Computed values

Formula	Symmetry	System	Method	Remark	Overall reaction energy per atom removed [eV]
NiCl2 (10-14) surface	-	reaction Ni* + 2 Cl* + 2 CH3CN(g) → Ni vacancy + NiCl2(CH3CN)2(g) at a top Ni atom (originally bonded to 5 Cl), 1.44 nm² supercell	HSE06-D3(BJ)//r2SCAN+rVV10	not checked against measurements; another spin state is close in energy	1.66
ZnF2 (110) surface	-	reaction Zn* + 2 F* + 2 H2(g) → Zn vacancy + ZnH2(g) + 2 HF(g) at a top Zn atom (originally bonded to 5 F), 1.65 nm² supercell	RPBE//r2SCAN+rVV10	r2SCAN+rVV10 missed its lab check on which materials etch	2.70
bulk HfF4	C2/c	etch reaction HfF4(s) + 2 HNMe2(g) → HfF2(NMe2)2(g) + 2 HF(g)	RPBE//r2SCAN+rVV10	only r2SCAN+rVV10 has a lab check's verdict	2.92
alpha-AlF3 (01-12), 5-fold coordinated site	-	reaction Al* + 3 F* + 2 CO(g) → Al vacancy + AlF3(CO)2(g) at a top Al atom (originally bonded to 5 F), 1.92 nm² supercell	rev-vdW-DF2//r2SCAN+rVV10	not checked against measurements	3.77
fluorinated anatase TiO2(101), with 10.3 F per nm²	-	reaction Ti* + 4 F* + 3 Sn(acac)2(g) → Ti vacancy + TiF(acac)3(g) + 3 SnF(acac)(g) at a top Ti atom (originally bonded to 4 O and 2 F), 1.16 nm² cell	HSE06-D3(BJ)//r2SCAN+rVV10	r2SCAN+rVV10 missed its lab check on which materials etch	3.81
chlorinated monoclinic HfO2(-111), with 9.2 Cl per nm²	-	reaction Hf* + 4 Cl* + N2H4(g) → Hf vacancy + HfCl4(N2H4)(g) at a top Hf atom (originally bonded to 4 O and 3 Cl), 1.31 nm² cell	HSE06-D3(BJ)//r2SCAN+rVV10	not checked against measurements; includes the strain of a crowded layer; may include a rearrangement of the surface	0.81
β-ZrF4(100) with one extra ZrF4 unit	-	reaction Zr* + 4 F* + 2 H(Me2amd)(g) → ZrF2(Me2amd)2(g) + 2 HF(g) (Me2amd = N,N'-dimethylacetamidinate) at the added Zr atom (originally bonded to 6 F), 1.54 nm² supercell	rev-vdW-DF2//r2SCAN+rVV10	r2SCAN+rVV10 missed its lab check on which materials etch	2.22
non-crystalline Al2O3 with 7.2 F atoms per square nanometre	-	reaction Al* + 3 F* + 3 Ga(NMe2)3(g) → Al vacancy + Al(NMe2)3(g) + 3 GaF(NMe2)2(g) at a top Al atom (originally bonded to 2 O and 2 F), 1.11 nm² supercell	ωB97M-V//r2SCAN+rVV10	r2SCAN+rVV10 missed its lab check on which materials etch; one patch of a glass that a learned potential made; the surface is metastable, as it has a lower form	4.14
β-Ga2O3(010) slab with a fluorinated surface holding 11.6 F per nm²	-	reaction Ga* + 3 F* + 3 HNMe2(g) → Ga vacancy + Ga(NMe2)3(g) + 3 HF(g) at a top Ga atom (originally bonded to 3 F and 2 O), 1.37 nm² supercell	RPBE//r2SCAN+rVV10	r2SCAN+rVV10 missed its lab check on which materials etch; the surface is metastable, as it has a lower form	4.10
bulk InF3	R-3c	etch reaction InF3(s) + 2 HCl(g) → InFCl2(g) + 2 HF(g)	ωB97M-V//r2SCAN+rVV10	only r2SCAN+rVV10 has a lab check's verdict	2.20
F-terminated m-ZrO2(-111) (18.0 F nm⁻²)	-	reaction Zr* + 4 F* + 4 Hacac(g) → Zr vacancy + Zr(acac)4(g) + 4 HF(g) at a top Zr atom (originally bonded to already come out onto the surface, 6.4 Å from its site, and has 6 F), on a reconstructed surface, cell area 1.33 nm²	RPBE//r2SCAN+rVV10	r2SCAN+rVV10 missed its lab check on which materials etch; the surface has many rebuilt forms, and lower ones may exist; the surface is metastable, as it has a lower form	2.88
YF3 (010) surface	-	reaction Y* + 3 F* + pyridine(g) → Y vacancy + YF3(py)(g) (py = pyridine) at a top Y atom (originally bonded to 8 F), 1.66 nm² supercell	RPBE//r2SCAN+rVV10	not checked against measurements	2.34
ScF3(100) at its fivefold site	-	reaction Sc* + 3 F* + 2 SiBr4(g) → Sc vacancy + ScFBr2(g) + 2 SiFBr3(g) at a top Sc atom (originally bonded to 5 F), 1.62 nm² cell	RPBE//r2SCAN+rVV10	r2SCAN+rVV10 missed its lab check on which materials etch; the vacancy's form may be peculiar to r2SCAN+rVV10	3.98
fluorinated wurtzite ZnO (10-10) surface with an F coverage of 11.9 nm⁻²	-	reaction Zn* + 2 F* + 2 iPrOH(g) → Zn vacancy + Zn(OiPr)2(g) + 2 HF(g) at a top Zn atom (originally bonded to 4 F and 1 O), 1.34 nm² supercell	rev-vdW-DF2//r2SCAN+rVV10	r2SCAN+rVV10 missed its lab check on which materials etch; the surface is metastable, as it has a lower form	2.80
bulk Co	P63/mmc	etch reaction Co(s) + 2 HCl(g) + 2 NH3(g) → CoCl2(NH3)2(g) + H2(g)	RPBE//r2SCAN+rVV10	only r2SCAN+rVV10 has a lab check's verdict; another spin state is close in energy	-0.70
amorphous HfF4 model	-	reaction Hf* + 4 F* + 4 SiI4(g) → Hf vacancy + HfI4(g) + 4 SiFI3(g) at a top Hf atom (originally bonded to 6 F), 1.39 nm² supercell	HSE06-D3(BJ)//r2SCAN+rVV10	r2SCAN+rVV10 missed its lab check on which materials etch; one site of one small amorphous model	2.05
amorphous AlOF model	-	reaction Al* + 3 F* + 2 H2(g) → Al vacancy + AlH2F(g) + 2 HF(g) at a top Al atom (originally bonded to 4 F and 2 O), on a reconstructed surface, cell area 1.39 nm²	r2SCAN+rVV10	this method missed its lab check on which materials etch; one site of one small amorphous model	9.05
bulk crystalline GaF3	R-3c	etch reaction GaF3(s) + 3 Hacac(g) → Ga(acac)3(g) + 3 HF(g)	RPBE//r2SCAN+rVV10	only r2SCAN+rVV10 has a lab check's verdict	0.98
bulk crystalline LaF3	P-3c1	etch reaction LaF3(s) + iPrOH(g) → LaF2(OiPr)(g) + HF(g)	ωB97M-V//r2SCAN+rVV10	only r2SCAN+rVV10 has a lab check's verdict	5.36